Simulation summary

Formula & Case & Theory & Remark & Result \\
\hline
cyclo[C(CH2CH3)CH(O)CHCHCHCH] adsorbed on Ru(10-11) & - & optB88-vdW//rev-vdW-DF2 & the same calculation in rev-vdW-DF2 missed its lab check & ΔE$_{form}$ with CH$_4$, H$_2$O and H$_2$ gases as the energy reference 5.31 eV \\
OH⁻-induced Si–Si bond breaking in SiH(OSiH$_3$)$_2$–SiH$_3$ in water (cluster model for native silicon oxide) & 3 further explicit waters, etchant at 1 mol/L, associative path & ωB97M-V/SMD//B3LYP-D4 & this method missed its lab check & electronic energy of the reactant complex relative to the isolated reactants -24.5 kJ/mol; electronic energy ΔE of transition state 1 (hydrogen transfer and Si–O bond formation) referenced to the free reactants -27.7 kJ/mol; ΔE$_{el}$ (separated reactants → INT1 adduct) -85.5 kJ/mol; electronic energy of TS2 (Si–Si bond cleavage) relative to separated reactants -66.6 kJ/mol; electronic energy of IM2 (bond cleaved, new group attached to the centre) with respect to the isolated reactants -94.8 kJ/mol; E$_{elec}$(TS3, H transfer) − ΣE_elec(isolated reactants) -81.3 kJ/mol \\